Formula	Symmetry	Case	Theory	Remark	Electron capture barrier from Marcus theory (initial charge state -1) [eV]
HfZrO4	#7	N interstitial, net spin moment: 0 μB for charge -1, 1 μB for charge -2	HISS	one charge is never the lowest (negative U); from an extrapolated curve; such barriers missed their lab check, and real ones can be far lower	0.22